{"compound": "FeIr7", "space_group": "Fm-3m", "system": "(110) surface plane, terminated by half a plane of Ir, with FeIr3 beneath", "method": "DFT-r2SCAN", "vacuum work function [eV]": 4.96}
{"compound": "cotunnite HfO2", "system": "tantalum-for-hafnium substitution (TaHf)", "method": "r2SCAN with HSE06 band edges", "emission linewidth at 300 K for hole capture by the 0 charge state [eV]": 0.59}
{"compound": "CaY2S4", "space_group": "Pnma", "system": "N on S's site, site 4c at 0.47 0.25 0.12", "method": "r2SCAN with HSE06 band edges", "(0/-) acceptor level above the valence band [eV]": 0.55, "(0/-) acceptor level below the conduction band [eV]": 1.91}
{"compound": "La2Rh3Au4", "space_group": "Fmmm", "system": "dilute Cu solute", "method": "DFT-r2SCAN", "remark": "it replaces Rh", "dissolution energy at saturation [eV]": -0.18, "ΔV on adding the solute [Å³ per solute atom]": -3.0}